When Al3Bi2SbO6 in C2/m is calculated with TM, the average DOS within approximately ±0.4 eV of the Fermi level is 0.147 states/eV per atom and the mixing energy relative to AlBiO2 and AlSbO2 in the C2/m structure is -0.380 meV/atom.